Within PBE, a neutral vacancy on the magnesium sublattice in MgGeN2 (R-3m, #166) (28 atoms per supercell) is found to have an average outward displacement of the defect's nearest neighbors of 0.074 Å and a displacement d_max of the most displaced host atom of 0.074 Å.